Simulation summary

At the r2SCAN level, an O atom (bonded to 1 In, 1 Ga and 1 Zn; 2.79 Å from the defect) at interstitial H (charge -1; as H on metal; nearest metals Zn at 1.6 Å, In at 2.1 Å, Ga at 2.3 Å, Ga at 2.9 Å and Ga at 3.0 Å) in amorphous InGaZnO4 (cooled at 270 K/ps) (remark: such values missed their lab check; a learned potential made the glass; usually not the lowest form at this charge) shows a C_Q(¹⁷O) of 3.81 MHz and an EFG asymmetry parameter η of 0.53.